With scalar-relativistic r²SCAN, we obtain for a free pair of neutral oxygen and selenium atoms (lowest-lying state found, taken as positive with the positive pole at Se) a μ at 1 Å separation of -0.81 D, a μ at 1.1 Å separation of -0.21 D, a μ at 1.2 Å separation of 0.37 D, a μ at 1.3 Å separation of 0.88 D, a μ at 1.4 Å separation of 1.32 D and a μ at 1.5 Å separation of 1.66 D.